With HISS, we obtain for a (0 0 1)-oriented surface of monoclinic Ru-Rh-Pt compound Ru2Rh3Pt4 (C2/m) (11.6 Å thin film) a density of states within about 0.2 eV of the Fermi energy of 0.804 states/eV per atom.